LiCrTcO4 (space group Cmc21); r²SCAN+U; E_hull (compound itself excluded from the hull) 20 meV atom⁻¹
B3O4F (space group P21); r²SCAN; E_hull (compound itself excluded from the hull) 16 meV atom⁻¹